DFT results

crystal & system & functional & remark & r(C–N) within the adsorbate [angstrom] & r(N–Si) within the adsorbate [angstrom] & d_max(Si-H) within the adsorbate [angstrom] \\
\hline
SiH3N(CH3)2 adsorbed on Si-terminated IrSi(011) (axes b < a < c) precovered with 7.6 Cl per nm² & 1.57 nm² cell & rev-vdW-DF2 & it may split as it lands & 1.45 & 1.74 & 1.50 \\